First-principles data

Task: estimate the DFT-r2SCAN result for Nb4InGaC2 (P-6m2, #187).
Answer: electronic DOS in a window of about ±0.4 eV centered on the Fermi energy 0.402 states/eV per atom